Simulation summary

## Al3Sc (Pm-3m), randomly placed Si atoms on Al sites, 12.0 per 100 lattice sites, or 16% of the Al sites
GGA-PBEsol results
root-mean-square displacement of the atoms from their lattice sites: 0.05 Å
largest principal strain against the perfect crystal at equal volume (in any cell, uncertain by up to 2 points): 0.3 %

## Ta (Im-3m), randomly placed Mo atoms on Ta sites, 3.0 per 100 lattice sites
GGA-PBEsol results
root-mean-square displacement of the atoms from their lattice sites: 0.03 Å
largest principal strain against the perfect crystal at equal volume (in any cell, uncertain by up to 2 points): 0.3 %

## W (wolfram) (#229), Cr randomly substituted for W, concentration of 6.0 per 100 host sites
GGA-PBEsol results
root-mean-square displacement of the atoms from their lattice sites: 0.02 Å
largest principal strain against the perfect crystal at equal volume (in any cell, uncertain by up to 2 points): 0.1 %